First-principles data

| compound | symmetry | system | theory | remark | result |
|---|---|---|---|---|---|
| orthorhombic Hf2 N1 Zr1 | Cmmm | uniaxially strained by +2.4% along [010] | DFT-r2SCAN | - | longest N bond length in the first coordination shell 2.408 Å; ⟨ε<sub>⊥</sub>⟩ -0.553 % |
| cubic ordered Ba<sub>0.5</sub>Sr<sub>0.5</sub>Ga<sub>2</sub> | F-43m | - | DFT-HSE06 | - | calculated E<sub>gap</sub> 0.00 eV |
| rhombohedral ordered GaTe<sub>0.5</sub>S<sub>0.5</sub> | R3m | - | PBEsol+D3(BJ) | - | calculated smallest direct gap 0.654 eV |
| CsRbS | P63/mmc | - | DFT-PBEsol | - | crystallographic density D<sub>x</sub> 4.083 g cm⁻³; mean nearest-neighbour distance 3.381 Å; a 5.554 Å; c-axis lattice parameter 7.625 Å; ⟨d<sub>NN</sub>⟩ (Rb site, 3-fold coordination) 3.207 Å |
| trigonal La1 Li1 S2 | P-3m1 | - | DFT-HSE06 | - | calculated E<sub>gap</sub> 3.09 eV |
| rhombohedral As2 B1 Ga1 | R3m | (10-10) plane strained biaxially by -0.5% | DFT-HSE06 | - | calculated smallest direct gap 1.083 eV |
| tetragonal F1 Nb1 O3 Rb2 | I4mm | - | DFT-r2SCAN | without LO-TO splitting | ω<sub>max</sub>(Γ) 794 cm^-1 |
| rhombohedral ordered In<sub>0.8</sub>Al<sub>0.2</sub>As<sub>0.2</sub>Sb<sub>0.8</sub> | R3m | - | PET-MAD-S 1.6+D3(BJ) (machine-learned potential) | - | K<sub>0</sub> 48 GPa |
| tetragonal C5 Cr4 | I4/m | - | MACE-MPA-0 (machine-learned potential) | without LO-TO splitting | ω<sub>max</sub>(Γ) 496 cm^-1 |
| monoclinic ordered ScHf<sub>0.5</sub>Zr<sub>0.5</sub>NO<sub>2</sub> | C2 | - | DFT-r2SCAN | - | lowest optical phonon frequency at Γ (imaginary shown as negative) 38.35 cm^-1; direction-averaged optical dielectric constant 5.751; polarization-averaged long-wavelength refractive index 2.398 |
| orthorhombic ordered Ba<sub>0.5</sub>Ca<sub>0.5</sub>BiO<sub>2</sub>I | Amm2 | - | DFT-r2SCAN | - | longest Bi bond length in the first coordination shell 2.242 Å |
| Cd3SSeTe | Imm2 | - | PET-OMat-S (machine-learned potential) | - | K<sub>0</sub> 43 GPa |
| orthorhombic ordered Al<sub>1.5</sub>In<sub>0.5</sub>SbBi | Fmm2 | - | mBJ | - | harmonic mean of the directional hole effective masses 0.103 m0 |
| triclinic Cl6 Pt1 S2 | P-1 | under 6 GPa | HSE06+D3(BJ) | - | calculated smallest direct gap 2.977 eV |
| Co6Zn3Si2Ge | Cmmm | -2% biaxial strain in the (001) plane | SevenNet-0 (machine-learned potential) | - | strain energy per atom 3.699 meV/atom; average in-plane stress (tensile positive) -2.693 GPa |
| orthorhombic C1 Ge7 | Amm2 | - | DFT-PBEsol | - | mean density of states in a window of roughly ±0.2 eV centred on E<sub>F</sub> 0.137 states/eV per atom |
| rhombohedral Ge3 Mg1 S2 Se2 | R-3m | - | DFT-HSE06 | - | calculated smallest direct gap 0.795 eV; harmonic mean of the directional hole effective masses 0.183 m0 |
| In3BP3As | R3m | - | DFT-PBEsol | without LO-TO splitting | ω<sub>max</sub>(Γ) 699 cm^-1 |
| tetragonal Cu2 In2 Sr1 | I4/mmm | - | DFT-HSE06 | - | lowest optical phonon frequency at Γ (imaginary shown as negative) 81.89 cm^-1 |
| tetragonal Ga1 Ni6 Ta1 | P4/mmm | - | DFT-PBEsol | - | mean density of states in a window of roughly ±0.2 eV centred on E<sub>F</sub> 0.223 states/eV per atom |
| monoclinic Fe1 Mo2 Ni1 Ta2 | C2/m | - | PET-OMat-S (machine-learned potential) | - | volume 15.0 Å^3/atom |
| monoclinic S4 Sn1 W1 | P2/m | - | r2SCAN+rVV10 | without LO-TO splitting | ω<sub>max</sub>(Γ) 362 cm^-1 |
| Ag2Pd3Zn | P4/mmm | - | r2SCAN+rVV10 | - | mean density of states in a window of roughly ±0.2 eV centred on E<sub>F</sub> 0.288 states/eV per atom |
| Sc3As2S | P-3m1 | +3.6% biaxial strain in the (0001) plane | DFT (LDA) | - | mean density of states in a window of roughly ±0.2 eV centred on E<sub>F</sub> 0.351 states/eV per atom; strain energy per atom 25.41 meV/atom; average in-plane stress (tensile positive) 5.896 GPa |
| orthorhombic ordered W<sub>0.75</sub>Mo<sub>0.25</sub> | Immm | - | HISS | - | mean density of states in a window of roughly ±0.2 eV centred on E<sub>F</sub> 0.298 states/eV per atom; average electron speed at the Fermi level 8.905 10⁵ m/s |
| trigonal Mo1 N2 Zr1 | P312 | - | DFT-r2SCAN | - | enthalpy of formation -1.02 eV atom⁻¹ |
| tetragonal Ba2 F1 Lu1 O3 | P4/nmm | - | DFT-HSE06 | - | lowest optical phonon frequency at Γ (imaginary shown as negative) 38.89 cm^-1 |
| hexagonal Ca1 P1 Rh1 | P6<sub>3</sub>/mmc | - | MS-B86bl | - | mean density of states in a window of roughly ±0.2 eV centred on E<sub>F</sub> 0.659 states/eV per atom |
| monoclinic strontium metavanadate | C2/m | (010) plane strained biaxially by +2.4% | r2SCAN0 | - | calculated smallest direct gap 5.346 eV |
| monoclinic F2 La1 Lu1 S2 | C2/m | - | r2SCAN-L | doubtful: the cell and its end members may not have kept one structure | excess enthalpy over a mechanical mixture of P63/mmc LaSF and P63/mmc LuSF 21.87 meV/atom |
| trigonal Li2 Na1 P2 Y1 | P-3m1 | - | DFT-r2SCAN | - | crystallographic density D<sub>x</sub> 2.962 g cm⁻³; mean nearest-neighbour distance 2.595 Å; a 4.179 Å; c-axis lattice parameter 6.960 Å; ⟨d<sub>NN</sub>⟩ (P site, 3-fold coordination) 2.483 Å |
| orthorhombic Fe1 Ni1 Si8 | Cmmm | - | DFT (LDA) | doubtful: it includes the strain energy of another functional's geometry | enthalpy of formation -0.25 eV atom⁻¹ |